| formula | symmetry | system | functional | largest long-lived d-shell local moment in the paramagnetic state [μB] | largest instantaneous d-shell moment m_inst [μB] | quasiparticle mass enhancement factor m*/mb |
|---|---|---|---|---|---|---|
| Ga2Co2Ge | P-3m1 | under biaxial strain of -2% in the (0001) plane | PBEsol+DMFT | 0.127 | 1.349 | 1.315 |